Simulation summary

1. reaction Ni(iPr-amd)2* → Ni(CH3CH(CH3)NC(CH3)NC(CH3)CH3)(iPr-amd)* + H* on Al/Ni-terminated NiAl(110) precovered with 12.2 Al per nm², 1.64 nm² cell, iPr-amd: N,N'-diisopropylacetamidinate: harmonic transition-state theory on rev-vdW-DF2 (remark: this method missed its lab check on clean surfaces' barriers; the surface itself rearranges; may be too fast, as any rise to the separated fragments isn't counted) 200 °C forward rate constant, log10(k/s⁻¹) 5.7, 300 °C forward rate constant, log10(k/s⁻¹) 7.0, 400 °C forward rate constant, log10(k/s⁻¹) 8.0, log10 of the reactive sticking coefficient at 300 °C 0.0
2. reaction Al(N(CH3)2)(Me-amd)* → Al(N(CH3)2)* + Me-amd* on Al-terminated Ni2Al3(10-11), Me-amd: N,N'-dimethylacetamidinate: harmonic transition-state theory on rev-vdW-DF2 (remark: this method missed its lab check on barriers) 200 °C forward rate constant, log10(k/s⁻¹) 5.5, 300 °C forward rate constant, log10(k/s⁻¹) 7.0, 400 °C forward rate constant, log10(k/s⁻¹) 8.0, log10 of the reverse rate constant in s⁻¹ at 300 °C, per site at unit coverages 5.1
3. the reaction dmap* + H2O2* → Hdmap* + OOH* on Ni(111), Hdmap: 1-dimethylamino-2-propanol, dmap: 1-dimethylamino-2-propoxide: harmonic transition-state theory on RPBE//rev-vdW-DF2 (remark: close to its periodic image, so may depend on the cell's size; no saddle was found on the path; a reactant or product has no intact minimum; further bonds break past the saddle) log10 of the forward rate constant in s⁻¹ at 200 °C, per site at unit coverages 8.5, log10 of the forward rate constant in s⁻¹ at 300 °C, per site at unit coverages 9.3, log10 of the forward rate constant in s⁻¹ at 400 °C, per site at unit coverages 9.9
4. dissociation step C2_ads → 2 C_ads on Ir(100): harmonic transition-state theory on optB88-vdW//rev-vdW-DF2 (remark: the same calculation in rev-vdW-DF2 missed its lab check on barriers) 200 °C forward rate constant, log10(k/s⁻¹) 1.2, 300 °C forward rate constant, log10(k/s⁻¹) 3.3, 400 °C forward rate constant, log10(k/s⁻¹) 4.8, log10 of the reverse rate constant in s⁻¹ at 300 °C, per site at unit coverages -6.5
5. reaction MoHCp(CO)3* → MoHCp(CO)2* + CO* on Mo(110) precovered with 9.1 NH per nm², surface cell area 1.75 nm²: harmonic transition-state theory on optB88-vdW//rev-vdW-DF2 (remark: the same calculation in rev-vdW-DF2 missed its lab check on clean surfaces' barriers; an adsorbed state may be short-lived; it may split as it lands; the layer has a lower arrangement that the search missed; may be too fast, as any rise to the separated fragments isn't counted) 200 °C forward rate constant, log10(k/s⁻¹) 10.5, 300 °C forward rate constant, log10(k/s⁻¹) 11.0, 400 °C forward rate constant, log10(k/s⁻¹) 11.3
6. reaction Cu(hfac)(vtms)* → Cu(hfac)* + vtms* on Al-terminated θ-CuAl2(001) precovered with 13.7 H per nm², 1.83 nm² cell, hfac: hexafluoroacetylacetonate, vtms: vinyltrimethylsilane, SiC5H12: harmonic transition-state theory on optB88-vdW//rev-vdW-DF2 (remark: the same calculation in rev-vdW-DF2 missed its lab check on clean surfaces' barriers; the surface itself rearranges; the layer rearranges into a higher form than its reference, and a lower one may exist; it may split as it lands; the barrier may be far too high, as the path may not begin at the reactant's lowest pose; the saddle has no imaginary mode on a rigid slab; may include a further rebuilding of the surface; may be too fast, as any rise to the separated fragments isn't counted; further bonds break past the saddle) 200 °C forward rate constant, log10(k/s⁻¹) -1.4, 300 °C forward rate constant, log10(k/s⁻¹) 1.0, 400 °C forward rate constant, log10(k/s⁻¹) 2.8
7. reaction Ru(cymene)(chd)* + O* → Ru(cyclo[C(CH(CH2)(CH3))CHCHC(CH3)CHCH])(chd)* + OH* on Ru(10-15) precovered with 5.9 O per nm², 1.69 nm² cell, chd: 1,3-cyclohexadiene, cymene: p-cymene: harmonic transition-state theory on r2SCAN+rVV10//rev-vdW-DF2 (remark: the same calculation in rev-vdW-DF2 missed its lab check on clean surfaces' barriers; the layer rearranges into a higher form than its reference, and a lower one may exist; an adsorbate's ring lies on the surface, and has nearly left its metal; an adsorbed state may be short-lived; it may split as it lands; the barrier may be far too high, as the path may not begin at the reactant's lowest pose; the search may have missed a lower arrangement of the layer; may be too fast, as any rise to the separated fragments isn't counted) log10 of the forward rate constant in s⁻¹ at 200 °C, per site at unit coverages -4.2, log10 of the forward rate constant in s⁻¹ at 300 °C, per site at unit coverages -1.3, log10 of the forward rate constant in s⁻¹ at 400 °C, per site at unit coverages 0.8
8. reaction cyclo[C(CH3)(CHC(CH3)(O))OSi]* → SiC(CH3)(CHC(CH3)(O))(O)* on Rh(100): harmonic transition-state theory on RPBE//rev-vdW-DF2 (remark: further bonds break past the saddle) 200 °C forward rate constant, log10(k/s⁻¹) -11.1, 300 °C forward rate constant, log10(k/s⁻¹) -7.0, 400 °C forward rate constant, log10(k/s⁻¹) -4.1, base-10 logarithm of the reverse reaction rate constant in s⁻¹ at 300 °C 8.5